When intermetallic Gd6FeBi2 (space group P-62m) is calculated with r2SCAN+rVV10, the normalized volume derivative of the magnetic moment, (V/M)(dM/dV) is 0.05 and the bulk modulus B is 56.9 GPa. When Cu3O2(PO4) (space group Cmc21) is calculated with r2SCAN shifted to the HSE06 gap, the real part of the refractive index for E ∥ a at 589 nm is 2.69, the refractive index at 589 nm for light polarized along b is 2.15 and the real part of the refractive index for E ∥ c at 589 nm is 2.67.